Calculated properties

Task: estimate the GGA-PBEsol result for a (10-10)-oriented surface of NbW2 in P-3m1 (7.8 Å thin film).
Answer: surface energy γ 3.67 J/m^2